Simulation summary

| Crystal | Symmetry | Case | Theory | Remark | Result |
|---|---|---|---|---|---|
| SiO$_{2}$(101) (α-cristobalite, OSiMe3: 2.4 nm⁻², OH: 2.4 nm⁻²) | - | C atom (in C10H10Ni; bonded to H, 2 C and Ni; one of 8 alike) of reacted NiCp2 (turned into C11H13Ni (with CH3 from the slab, on Si)), surface coverage 0.61 nm⁻² | HSE06 ΔSCF on r2SCAN+rVV10 geometries | not checked against measurements; one of several forms of this termination; other products may be lower | C 1s core-level shift with respect to C bound to 4 H atoms in gaseous CH$_{4}$ -1.90 eV |
| ZnO(10$\bar{1}$0) (wurtzite), fluorinated, 11.9 F per square nanometre | - | C atom (in C2H6Ga; bonded to 3 H and Ga; one of 2 alike) of reacted GaMe3 (split into C2H6Ga (on F and O) and CH3 (on Zn)), surface coverage 0.75 nm⁻² | r2SCAN on r2SCAN+rVV10 geometries | the surface is metastable, as it has a lower form; other products may be lower | initial-state Bader charge of C (no core hole) -0.38 e; C Bader charge (core-hole state, incl. hole charge) -1.21 e; gain in QTAIM electron population of the adsorbate due to the core hole (exaggerates the charge transfer) 0.14 |
| CH$_{3}$C(CH)OH on Al/Ru-terminated RuAl(110) | - | - | rev-vdW-DF2 | - | shortest interfacial C–Ru bond, adsorbate C to surface Ru 2.08 Å; shortest interfacial C–Al bond, adsorbate C to surface Al 2.28 Å; shortest interfacial O–Al bond, adsorbate O to surface Al 1.98 Å; max. C-H bond length (adsorbate) 1.11 Å; length of the longest C-C bond within the adsorbed species 1.50 Å; C-O bond length of the adsorbed species 1.50 Å |
| RuSi | Pm$\bar{3}$m | strained along the (110) plane normal, no lateral cell relaxation | r²SCAN | - | dilatation at 1.2% applied strain in tension 1.2 %; dilatation at 3% applied strain in tension 3.0 %; dilatation at 6% applied strain in tension 6.0 % |
| amorphous Ga$_{2}$O$_{3}$ | - | Ga atom (bonded to 4 O; 3.53 Å from the defect) (the lower in shift of 2 such) at an O vacancy (charge +2; the missing O was bonded to 4 Ga; nearest metals Ga at 2.1 Å, Ga at 2.1 Å, Ga at 2.3 Å, Ga at 2.4 Å and Ga at 3.1 Å) | r²SCAN | not checked against measurements; a learned potential made the glass; without the cell's charged background, about 0.2 eV higher per unit of positive charge; with the core hole its sign may differ | initial-state gallium 1s core-electron binding energy minus its mean value in the film without defects 0.56 eV; ΔE$_{B}$(Ga 1s, initial state) with respect to the same site in the defect-free cell 0.41 eV |
| InP | - | H$_\text{i}$–S$_\text{P}$ complex, q = 0, C3v | PBEsol at r2SCAN's lattice | the structure may be metastable in r2SCAN | defect bond length d_H-In from a single-k-point calculation in the 64-site supercell 1.888 Å; mean bond length d_S–In from the defect S to its 3 nearest In atoms (64-atom host supercell, 1×1×1 k-mesh) 2.581 Å |
| V_P near the interface of HfO$_{2}$ with the In-terminated (001) face of InP | - | 2.0 Å into the InP from interface 2, the lower cation-terminated (001) face of InP against HfO2, at a site bonded to 4 In | HSE | one site in one model | integrated spin density in charge state +2 1 μ_B; minimum In–In distance across the vacancy (q = +2) 3.78 Å; maximum on-site spin moment from Hirshfeld partitioning, on In, charge state +2 0.24 μ_B |
| (CH$_{3}$)$_{3}$CNH$_{2}$* → (CH$_{3}$)$_{3}$CNH* + H* on Mo(110) precovered with 10.7 O/nm² | - | slab area 1.12 × 10⁻¹⁴ cm² per cell | RPBE//rev-vdW-DF2 | the layer has a lower arrangement that the search missed; the barrier may be too high, as the path starts above the reactants' lowest state; the layer rearranges into a higher form than its reference, and a lower one may exist | activation energy from the adsorbed reactant 1.62 eV; change in transition-state energy from the clean surface, with both energies relative to the gas 0.83 eV |
| amorphous HfO2 with 6.7 OH per nm² | - | C atom (in C6H17HfN2O; bonded to 2 H, N and C; 2.5 Å above the adsorbate-free surface's top heavy atom) of the adsorbed product of the step O-Hf(NEtMe)3* + H2O → O-Hf(NEtMe)2(OH)* + HNEtMe (earlier: Hf(NEtMe)4 binds at O-H and loses NEtMe as HNEtMe), coverage 0.84 per nm² | r2SCAN ΔSCF on r2SCAN+rVV10 geometries | its lab check passed, but had no case like this; one small patch, and a learned potential made the glass; the product may have lower forms | C 1s BE (vs. E$_{vac}$ of the adsorbate-free surface, one-point calibration to experiment) 289.74 eV |
| C | Fd$\bar{3}$m | O$_\text{C}$–Al$_\text{C}$ complex, C1-symmetric defect with net charge -2 | HSE06 at r2SCAN's lattice | - | O-C bond distance at the defect site 1.284 Å |
| gaseous MnCp(CO)(NH3) | - | name: ammine(carbonyl)(cyclopentadienyl)manganese | ωB97M-V//ωB97X-D3(BJ) | not checked against measurements; spin-contaminated | vertical detachment energy of the anion (weakly bound fragments) 1.09 eV |
| m-ZrO$_{2}$ | - | Ge$_\text{Zr}$–Cl$_\text{O}$ complex, charge 0, spin 1/2, on the O site with 3 Zr at a mean 2.09 Å, about C1 symmetry, nucleus: O with 1 Ge at 1.86 Å and 3 Zr at 2.15 to 2.29 Å, 1.86 Å from the atom with the most spin | r2SCAN on HSE06 geometries | this charge is never the stable one | ¹⁷O quadrupolar coupling constant C$_{Q}$ -3.53 MHz; site spin magnetisation (Voronoi-cell integration) 0.056 electrons |
| ferroelectric orthorhombic (Pca2_1) Hf$_{0.5}$Zr$_{0.5}$O$_{2}$(001) sandwiched between short-circuited Si-terminated CoSi$_{2}$(001) electrodes | - | 10 cation layers thick, ordered alloy, fluorite-type CoSi$_{2}$ strained to match the film, abrupt interfaces, single domain, polarization referenced to cubic fluorite | r2SCAN+rVV10 | not checked against measurements; the electrode is strained by up to 5.1% | out-of-plane electric field in the film (negative when opposite to the polarization) 0.0 MV/cm |
| initially bare Rh(100), after adsorbing 13.9 Br per nm² | - | reaction HBr(g) → Br(surface) + 1/2 H2(g), 1.15 nm² cell | rev-vdW-DF2//r2SCAN+rVV10 | r2SCAN+rVV10 missed its lab check; a rebuilt layer, which a real surface needn't reach; its electronic state is in doubt | cumulative average reaction energy up to this coverage, starting from zero -0.80 eV |
| Si$_{0.5}$Ge$_{0.5}$(100)-(2×1):H (one H bonded to each dimer atom) | - | band of the Ge-H stretch of GeH bonded to three Si (one mode per cell) at the reacting site before the step Si-H* + Hf(NEtMe)4 → Si-Hf(NEtMe)3* + HNEtMe, computational cell 1.2 nm² in area | GGA-PBEsol | not checked against measurements; one random arrangement of the alloy; rough, from few k-points | IR intensity per cell summed over both in-plane directions 65 km/mol |
| a-WO$_{3}$ | - | one H2 molecule, most stable site in a single supercell, center 2.74 Å from the nearest unperturbed host atom, shortest guest–host distance d(H–O) = 2.68 Å | rev-vdW-DF2 on r2SCAN+rVV10 geometries | not checked against measurements; a learned potential made the glass; its cells are open ones, with large voids | solution energy (relative to the free gas, negative if bound) -0.14 eV |
| tetragonal SrTiO3 | I4/mcm | Au on Ti's site, net spin 1 μB at charge 0 and 0 μB at charge -1 | HSE | one charge is never the lowest (negative U); depends on the cell's size; may include a distortion of the host itself; such values missed their lab check | Franck–Condon energy E$_{FC}$ in final charge state 0, from the ground-state geometry of initial charge state -1 1.18 eV; S$_{HR}$ in charge state 0, from the geometry of charge state -1 40; energy of the effective phonon mode at charge 0, 1D configuration coordinate for the 0/-1 transition 24 meV; Franck–Condon energy E$_{FC}$ in final charge state -1, from the ground-state geometry of initial charge state 0 1.24 eV; S$_{HR}$ in charge state -1, from the geometry of charge state 0 43; energy of the effective phonon mode at charge -1, 1D configuration coordinate for the 0/-1 transition 23 meV |
| heavily Ga-doped Si$_{3}$Ge (P-4m2) with 1.56% substitution on the Ge sublattice (1.9×10²⁰ cm⁻³) | - | ordered alloy, neutral dopants in a periodic supercell, undoped r2SCAN lattice parameters, without SOC | r²SCAN | not checked against measurements | ε$_{v}$ − ε$_{F}$ for the undoped host with a jellium background at matched hole concentration 0.124 eV |
| pristine GaAs(110) | - | surface Ga atom (bonded to 3 As, and to I of the adsorbate; 0.2 Å below the adsorbate-free surface's top heavy atom) beside reacted SiH2I2 (split into H2ISi (on As) and I (on Ga)), surface coverage 0.74 nm⁻² | r2SCAN ΔSCF on r2SCAN+rVV10 geometries | its lab check passed, but had no case like this; other products may be lower | Ga 2p3/2 chemical shift referenced to the substrate's own Ga 2p3/2 line 0.19 eV; initial-state part of BE(Ga 2p3/2) − BE(substrate Ga 2p3/2) -0.06 eV; final-state term of ΔE$_{B}$(Ga 2p3/2) relative to the substrate peak 0.25 eV |
| a-ZrO$_{2}$ on a-Al$_{2}$O$_{3}$ | - | O atom (bonded to 4 Zr at 2.15 to 2.33 Å; 2.3 Å from the defect's centre; 5.9 Å into the amorphous ZrO2 from the interface) at an O vacancy (charge 0; 5.7 Å into the amorphous ZrO2 from the interface) in a stack | PBEsol ΔSCF on HSE06 geometries | atoms' shifts narrowly missed their lab check; one small model of the interface; includes a wider rearrangement of the stack | E$_{B}$ − ⟨E$_{B}$⟩ for O 1s (average taken inside the amorphous ZrO$_{2}$ without the defect) 0.48 eV; initial-state (IS) core-level shift ΔE$_{IS}$ of O 1s, with the mean binding energy inside the defect-free amorphous ZrO$_{2}$ taken as zero 0.53 eV; O 1s CLS, screening part (ref. mean line inside defect-free a-ZrO$_{2}$) -0.05 eV |
| zinc-blende CdTe | F-43m | Sr on Cd's site, with the pure elements as reservoirs | rev-vdW-DF2 with HSE06 band edges | not checked against measurements | E$_{form}$ (E$_{F}$ at midgap) -1.53 eV; thermodynamically stable charge state at E$_{F}$ = E$_{VBM}$ + E$_{g}$/2 0.00 e |
| otherwise clean Ge(001)-2×1, strained by −3.0% in its plane | - | reaction PH2* → PH* + H* (decomposition of an adsorbed fragment; the group's H moves to a surface Ge atom that is two bonds from its site, and its P atom bonds to a surface Ge atom that is two bonds from its site) at the two atoms of one dimer (Ge-PH2 and Ge-H), 2.41 nm² cell | HSE06-D3(BJ)//r2SCAN+rVV10 | not checked against measurements | net energy change on reaction, ΔE 0.56 eV; energy of reaction to the product, lowest-energy site found 0.01 eV |
| a-In–Ga–Zn–O with cation ratio In:Ga:Zn = 1:3:6 | - | O atom (bonded to 1 Ga and 3 Zn; 3.84 Å from the defect) at an O vacancy with one H 4.2 Å away (charge -1; as H on metal; the missing O was bonded to 1 Ga and 3 Zn; the metals nearest to the vacant site are Zn at 1.4 Å, Zn at 1.4 Å, Zn at 1.6 Å, Zn at 3.4 Å and Zn at 3.4 Å) | r²SCAN | not checked against measurements; a learned potential made the glass; metals trap two of the electrons, and in HSE06 such forms are almost never as stable as charge +1; without the cell's charged background, about 0.2 eV higher per unit of positive charge; with the core hole its sign may differ | initial-state oxygen 1s core-electron binding energy minus its mean value in the film without defects 0.17 eV; ΔE$_{B}$(O 1s, initial state) with respect to the same site in the defect-free cell 0.04 eV |
| Pd(111) clean surface | - | reaction Ti(NMe2)4 → Ti(NMe2)3* + NMe2* (dissociative adsorption), slab model with a 1.05 nm² lateral cell | r2SCAN+rVV10 | not checked against measurements; r2SCAN+rVV10's magnetism here may be an artefact | E$_{ads}$ before reaction (negative = bound) -3.05 eV; energy change on going from the separated reactants to the product -2.32 eV; product energy referenced to the separated reactants, at the energetically preferred site found -2.90 eV |